| compound | space group | case | theory | work function [eV] | measured |
|---|---|---|---|---|---|
| NbCrS2Se2 | P2/m, monoclinic | nanosheet, 2-layer slab | vdW-DF | 5.40 | - |
| PtPdGeSi | Pmn2_1, orthorhombic | (100) face, 3.6 Å thin film | DFT (PBE) | 4.75 | - |
| Ta2W | Fmmm, orthorhombic | (010) face, 4.6 Å thin film | DFT (PBEsol) | 4.75 | - |
| Hf2CO | R-3m, rhombohedral | (10-10) face, 5.6 Å thin film | DFT (PBE) | 3.63 | - |
| WC-type tantalum(IV) carbide | P-6m2, hexagonal | (11-20) face, 10.6 Å thin film | DFT (PBEsol) | 4.12 | TaC (Fm-3m): work function 3.93 eV (298 K) |
| Nb4CN2 | I-4m2, tetragonal | (100) face, 8.8 Å thin film | r2SCAN+SOC | 3.24 | - |
| FeNi | R-3m, rhombohedral | (10-10) face, 5.7 Å thin film | DFT (r2SCAN) | 4.57 | - |
| hcp Re | P63/mmc | (11-20) surface, 9.7 Å film | DFT (PBE) | 4.39 | work function 5.08 eV (single crystal, (11-20) face, clean surface, field emission) |
| D03 CoFe3 | Fm-3m, cubic | (110) face, 6.0 Å thin film | r2SCAN+rVV10 | 4.93 | - |
| SnMoS4 | Cm | sheet, 1 layer | DFT (LDA) | 6.01 | - |
| Ta3GeSi5 | C2 | (001) surface, 13.3 Å film | DFT (r2SCAN) | 4.27 | - |
| aluminium | - | (10-10) slab, ≈7 Å thick, Al → Ni substitution at the outermost Al sites | RPBE | 4.10 | - |
| Hf2ZrC3 | Immm | (001) surface, 4.9 Å film | DFT (PBE) | 3.58 | - |
| WMoGeSi3 | Amm2 | (010) surface, 9.1 Å film | DFT (PBE) | 4.38 | - |
| AlCu2Ag2 | R3m, rhombohedral | (11-20) face, 4.2 Å thin film | DFT (PBEsol) | 4.53 | - |
| gold dioxide | I4_1/amd, tetragonal | (001) face, 4.7 Å thin film | DFT (PBEsol) | 6.69 | - |